Simulation summary

[HSE06] alpha-CsSb: theoretical E_gap = 1.09 eV; vs observed: band gap 0.8 eV
[HSE06] La2CoMnO6 (C2/m): theoretical E_gap = 2.20 eV
[r²SCAN+rVV10] Sr2PO3N (Pnma): theoretical E_gap = 4.43 eV
[TASK] C2H5N3S2 (P21): theoretical E_gap = 2.80 eV
[r²SCAN+rVV10] SrTi(BO3)2 (R-3): theoretical E_gap = 3.51 eV
[HSE06] Al2Te3 (Cc): theoretical E_gap = 2.13 eV; vs observed: Al2Te3 (phase not stated): band gap 2.5 eV
[r²SCAN] ScTcGe (P-62m): theoretical E_gap = 0.00 eV
[r²SCAN] La2CuInSe5 (Pnma): theoretical E_gap = 0.79 eV
[HSE06] CdSnSbP (Cc): theoretical E_gap = 0.54 eV
[r²SCANh] defect chalcopyrite HgGa2Se4: theoretical E_gap = 1.94 eV; vs observed: band gap 1.95 eV (300 K, unpolarized, optical absorption)
[r²SCAN] Zr3Bi (I-4): theoretical E_gap = 0.00 eV; vs observed: Zr3Bi (phase not stated): band gap 0 eV (a metal, no gap)
[HSE06] CeMgSbN (P4/nmm): theoretical E_gap = 0.82 eV